At the DFT-r2SCAN level, an O atom (bonded to 2 In and 1 Ga; 2.80 Å from the defect) at an O vacancy (charge +2; the missing O was bonded to 1 In, 1 Ga and 1 Zn; nearest metals Zn at 2.2 Å, Ga at 2.5 Å, In at 2.7 Å, Ga at 3.2 Å and In at 3.4 Å) in non-crystalline InGaZnO₄ formed by cooling at 3 kelvin per picosecond (remark: not checked against measurements; a learned potential made the glass; without the cell's charged background, about 0.2 eV higher per unit of positive charge; with the core hole its sign may differ) shows an O 1s binding energy shift in the initial-state approximation, relative to the O mean in the pristine film of 0.11 eV and an initial-state oxygen 1s core-electron binding energy minus that of the same atom without the defect of 0.07 eV.